Si(110), with one F on each top Si atom, etch step (*Si)(*SiF)2SiF + F(g) → Si-F-Si, with the radical bridging the two atoms whose bond has parted (F• breaking the Si-Si chain bond), 1.25 nm² cell by r2SCAN+rVV10 (remark: a structure isn't fully relaxed) → length of the new Si-F bond in the product 1.78 Å